When the cubic BP(110)/orthorhombic SrHfO$_{3}$(001) heterojunction is calculated with r²SCAN+rVV10 with HSE06 band edges, the valence band lineup (BP measured from SrHfO$_{3}$) is 3.29 eV and the conduction band lineup (BP measured from SrHfO$_{3}$) is -0.503 eV. We ran HSE06+SOC on the Si$_{1-x}$Ge$_{x}$ (x = 0.71875)/Si$_{1-x}$Ge$_{x}$ (x = 0.34375) heterojunction on a (001) Ge substrate and found that its conduction band lineup (Si$_{0.65625}$Ge$_{0.34375}$ measured from Si$_{0.28125}$Ge$_{0.71875}$) is -0.370 eV, its valence band lineup (Si$_{0.28125}$Ge$_{0.71875}$ measured from Si$_{0.65625}$Ge$_{0.34375}$) is 0.185 eV, its theoretical band gap E$_{g}$ of Si$_{0.28125}$Ge$_{0.71875}$ is 0.774 eV and its theoretical band gap E$_{g}$ of Si$_{0.65625}$Ge$_{0.34375}$ is 0.589 eV. We ran HSE06+SOC on Mg0.25Zn0.75O/ZnO on ZnO(10−10) (remark: this method failed a lab check: barrier for holes) and found that its valence band lineup (Mg$_{0.25}$Zn$_{0.75}$O measured from ZnO) is -0.232 eV. When trigonal SnSe$_{2}$(0001) on top of hexagonal MoSe$_{2}$(0001) is calculated with r²SCAN+rVV10, the interfacial work of separation is 0.274 J/m2, the closest atomic contact across the interface is 3.60 angstrom and the interfacial dipole shift is 0.171 eV.